Calculated properties

| crystal | symmetry | case | functional | remark | result |
|---|---|---|---|---|---|
| beta-Ga2O3 | C2/m | Be on Ga's site, charge +1, spin 1, on the Ga site with 4 O at a mean 1.84 Å, about C1 symmetry, nucleus: O with 3 Ga at 1.87 to 1.99 Å, 4.65 Å from the atom with the most spin | PBEsol on HSE06 geometries | a lower, rearranged state exists | isotropic ¹⁷O HFCC -15.4 MHz; axial component of the ¹⁷O hyperfine tensor, (A∥ − A$_{iso}$)/2 -19.1 MHz; ¹⁷O nuclear quadrupole coupling e²Qq/h 1.31 MHz; Voronoi atomic spin population ρ 0.239 electrons |
| magnesium oxide | - | complex formed by Li incorporated on the Mg sublattice and a vacancy on the Mg sublattice, charge -1, spin 1, about C2v symmetry, nucleus: O with 6 Mg at 2.08 to 2.14 Å, 2.93 Å from the atom with the most spin, mean of 4 alike | DD-PBE0 on HSE06 geometries | - | isotropic ¹⁷O HFCC -1.15 MHz; axial component of the ¹⁷O hyperfine tensor, (A∥ − A$_{iso}$)/2 -1.80 MHz; ¹⁷O nuclear quadrupole coupling e²Qq/h -0.54 MHz; Voronoi atomic spin population ρ 0.018 electrons |
| monoclinic zirconia | - | complex formed by Ga incorporated on the Zr sublattice and Ta incorporated on the Zr sublattice, charge -1, spin 1/2, about C1 symmetry, nucleus: O with 1 Ta at 2.02 Å and 2 Zr at 2.11 to 2.15 Å, 2.02 Å from the atom with the most spin | DD-PBE0 on HSE06 geometries | - | isotropic ¹⁷O HFCC 3.28 MHz; axial component of the ¹⁷O hyperfine tensor, (A∥ − A$_{iso}$)/2 -2.62 MHz; ¹⁷O nuclear quadrupole coupling e²Qq/h -1.49 MHz; Voronoi atomic spin population ρ 0.025 electrons |
| rutile tin dioxide | - | Os incorporated on the Sn sublattice, charge +3, spin 1/2, about D2h symmetry, nucleus: O with 3 Sn at 2.05 to 2.08 Å, 3.61 Å from the atom with the most spin, mean of 4 alike | PBEsol on HSE06 geometries | - | isotropic ¹⁷O HFCC -0.84 MHz; axial component of the ¹⁷O hyperfine tensor, (A∥ − A$_{iso}$)/2 -1.18 MHz; ¹⁷O nuclear quadrupole coupling e²Qq/h 6.54 MHz; Voronoi atomic spin population ρ 0.006 electrons |
| corundum (alumina) | - | complex formed by Ga incorporated on the Al sublattice and the O self-interstitial, charge +1, spin 1/2, about C1 symmetry, nucleus: O with 4 Al at 1.85 to 2.05 Å, 2.26 Å from the atom with the most spin | DD-PBE0 on HSE06 geometries | - | isotropic ¹⁷O HFCC -27.8 MHz; axial component of the ¹⁷O hyperfine tensor, (A∥ − A$_{iso}$)/2 -18.2 MHz; ¹⁷O nuclear quadrupole coupling e²Qq/h 1.87 MHz; Voronoi atomic spin population ρ 0.101 electrons |
| ordered Hf$_{0.5}$Zr$_{0.5}$O$_2$ | Pc | complex formed by Sc incorporated on the Hf sublattice and Sr incorporated on the Hf sublattice, polar orthorhombic phase, Hf and Zr in alternate (001) planes, charge 0, spin 1/2, about C1 symmetry, nucleus: O with 1 O at 2.08 Å, 2 Zr at 2.19 to 2.32 Å and 2 Hf at 2.20 to 2.25 Å, 2.08 Å from the atom with the most spin | PBEsol on HSE06 geometries | a lower, rearranged state exists | isotropic ¹⁷O HFCC -50.9 MHz; axial component of the ¹⁷O hyperfine tensor, (A∥ − A$_{iso}$)/2 -53.4 MHz; ¹⁷O nuclear quadrupole coupling e²Qq/h -4.85 MHz; Voronoi atomic spin population ρ 0.336 electrons |
| baddeleyite-type hafnium oxide | - | complex formed by W incorporated on the Hf sublattice and the O self-interstitial, charge +1, spin 1/2, about C1 symmetry, nucleus: O with 2 O at 2.03 to 2.25 Å and 3 Hf at 2.11 to 2.36 Å, part of the defect and with the most spin | PBEsol on HSE06 geometries | this charge is never the stable one | isotropic ¹⁷O HFCC -39.5 MHz; axial component of the ¹⁷O hyperfine tensor, (A∥ − A$_{iso}$)/2 -82.3 MHz; ¹⁷O nuclear quadrupole coupling e²Qq/h -6.88 MHz; Voronoi atomic spin population ρ 0.517 electrons |
| rutile GeO2 | P42/mnm | As on Ge's site next to a vacancy of O, charge 0, spin 1/2, about Cs symmetry, nucleus: O with 1 As at 1.90 Å and 2 Ge at 1.90 to 1.95 Å, 4.38 Å from the atom with the most spin | DD-PBE0 on HSE06 geometries | this charge is never the stable one | isotropic ¹⁷O HFCC -17.3 MHz; axial component of the ¹⁷O hyperfine tensor, (A∥ − A$_{iso}$)/2 -3.08 MHz; ¹⁷O nuclear quadrupole coupling e²Qq/h 8.82 MHz; Voronoi atomic spin population ρ 0.018 electrons |
| hafnium silicate | I4$_1$/amd | complex formed by B incorporated on the Si sublattice and interstitial H, charge +1, spin 1/2, about C1 symmetry, nucleus: O with 1 Si at 1.63 Å and 2 Hf at 2.09 to 2.33 Å, 2.87 Å from the atom with the most spin | r2SCAN on HSE06 geometries | in a test radical the isotropic part was over 25% off the all-electron value | isotropic ¹⁷O HFCC -4.51 MHz; axial component of the ¹⁷O hyperfine tensor, (A∥ − A$_{iso}$)/2 -4.11 MHz |
| alpha-quartz silica | - | Pb incorporated on the Si sublattice, charge -1, spin 1/2, about C1 symmetry, nucleus: O with 1 Si at 1.58 Å and 1 Pb at 2.10 Å, 2.1 Å from the atom with the most spin | r2SCAN on HSE06 geometries | in a test radical the isotropic part was over 25% off the all-electron value | isotropic ¹⁷O HFCC -72.5 MHz; axial component of the ¹⁷O hyperfine tensor, (A∥ − A$_{iso}$)/2 -17.7 MHz |
| A-lanthanum oxide | - | complex formed by Hf incorporated on the La sublattice and Hf incorporated on the La sublattice, charge +1, spin 1/2, about C1 symmetry, nucleus: O with 1 Hf at 2.05 Å and 3 La at 2.39 to 2.46 Å, 2.05 Å from the atom with the most spin, mean of 2 alike | PBEsol on HSE06 geometries | this charge is never the stable one | isotropic ¹⁷O HFCC -1.59 MHz; axial component of the ¹⁷O hyperfine tensor, (A∥ − A$_{iso}$)/2 -3.56 MHz; Voronoi atomic spin population ρ 0.058 electrons |
| cubic Y2O3 | Ia-3 | N on O's site next to a vacancy of Y, charge -3, spin 1/2, on the Y site with 6 O at a mean 2.28 Å, about C1 symmetry, nucleus: O with 4 Y at 2.23 to 2.43 Å, 2.87 Å from the atom with the most spin | r2SCAN on HSE06 geometries | in a test radical the isotropic part was over 25% off the all-electron value | isotropic ¹⁷O HFCC -5.23 MHz; axial component of the ¹⁷O hyperfine tensor, (A∥ − A$_{iso}$)/2 -3.34 MHz |